Simulation summary

PBE predicts that orthorhombic BiO4V (Cmmm) has a density of 6.825 g/cm³, a mean distance to the nearest neighbour of 1.961 Å, a lattice constant a of 7.042 Å, a lattice constant b of 7.133 Å, a lattice constant c of 3.138 Å and a mean distance from the Bi site to its 6 nearest neighbours of 2.321 Å. Measurements on BiO4V (pucherite, Pbcn) find a density of 6.69 g/cm³.

PBE predicts that trigonal In8N5P3 (P3m1) has a formation energy of 0.11 eV/atom.

r2SCAN predicts that tetragonal C5Si3Ta2 (I-4m2) (+1.6% equibiaxial strain in (001)) has a density of states within about 0.2 eV of the Fermi level of 0.401 states/eV per atom.

PBE+U gives tetragonal F2Li2NiO (P4/nmm) a lattice constant a of 2.928 Å and a lattice constant c of 12.35 Å.

PW91 gives rhombohedral ordered Ge0.2Si0.8C (R3m) a calculated smallest direct gap of 3.438 eV.

PBE gives tetragonal CsNaTe (P4/nmm) a static dielectric constant of 9.1.

GFN1-xTB (tight binding) gives C7Si5 (C2) a lowest optical phonon at the zone centre (negative if imaginary) of 250.6 cm⁻¹.

CHGNet 0.3.0 (machine-learned potential) gives cubic O3W a lowest optical phonon at the zone centre (negative if imaginary) of -157.7 cm⁻¹.

r2SCAN gives a 2D sheet of BiBrS (ε_biax = +1.5% in plane) (remark: doubtful) a hole mass (harmonic mean over directions) of 0.310 m_e.

PBE predicts that hexagonal AgLiO (P6_3/mmc) has a lowest optical phonon at the zone centre (negative if imaginary) of -60.83 cm⁻¹.

SevenNet-0 (machine-learned potential) predicts that MgAg (R-3m) has an elastic Debye temperature of 215.8 K.

LAK gives monoclinic O9Pb3SnTi2 (Pm) a calculated smallest direct gap of 2.673 eV.